DFT results

| Compound | Symmetry | Method | Result |
|---|---|---|---|
| C18H8F16I2N4 | P-1 | r²SCAN+rVV10 | number of 2p electrons per carbon atom in filled states 2.3; occupied C 2p band centre relative to the VBM -5.89 eV; number of 1s electrons per hydrogen atom in filled states 0.7; occupied H 1s band centre relative to the VBM -5.81 eV; number of 2p electrons per nitrogen atom in filled states 3.4; occupied N 2p band centre relative to the VBM -3.94 eV |
| CoNiPd2As2 | Ibam | DFT-r2SCAN | number of 3d electrons per cobalt atom in filled states 8.0; normalized first moment of the occupied Co 3d projected density of states about EF -2.20 eV; number of 3d electrons per nickel atom in filled states 8.9; normalized first moment of the occupied Ni 3d projected density of states about EF -2.59 eV; number of 4d electrons per palladium atom in filled states 9.2; normalized first moment of the occupied Pd 4d projected density of states about EF -3.51 eV |